We ran r²SCAN on Ga migration by the interstitial mechanism in wurtzite AlN in P63mc (path: the lowest for long-range travel within one plane, charge +3) (remark: a rival form or path lies close; not checked against measurements) and found that its migration barrier at a hydrostatic volume change of -1.5% is 1.548 eV, its migration barrier at a hydrostatic volume change of +1.5% is 1.330 eV, its migration barrier at +2% biaxial strain in the (001) plane is 1.339 eV, its migration barrier at -1% strain under uniaxial stress along [100] in the most favourable orientation is 1.432 eV and its migration barrier at +1% strain under uniaxial stress along [100] in the most favourable orientation is 1.409 eV.